{"compound": "GaInNSb", "space_group": "Pmn2_1", "system": "substitutional Si impurity at the N site, 1/8 substitution", "method": "r2SCAN", "ΔE_sub [eV]": 0.1}
{"compound": "RhTaZr2", "space_group": "P4/mmm", "system": "substitutional Hf impurity at the Ta site, 1/8 substitution", "method": "HSE06", "remark": "doubtful: it includes the strain energy of another functional's geometry", "ΔE_sub [eV]": -0.1}
{"compound": "SbSeCl", "space_group": "R-3m", "system": "Pb substituting for Sb, 1 in 8", "method": "HSE06+D3(BJ)", "remark": "doubtful: it includes the strain energy of another functional's geometry", "ΔE_sub [eV]": 0.0}
{"compound": "Pd5Ti3", "space_group": "P4/mmm", "system": "substitutional Mn impurity at the Ti site (next to 9 Pd and 5 Ti), 1/12 substitution", "method": "SevenNet-l3i5 (machine-learned potential)", "ΔE_sub [eV]": 0.9}